Calculated properties

Task: estimate the HSE06 result for CaMgCdP₂ (space group P3m1).
Answer: calculated lowest direct bandgap 2.05 eV, theoretical density 3.61 g/cm3 and decomposition energy ΔEd (compound minus competing phases) -8 meV/atom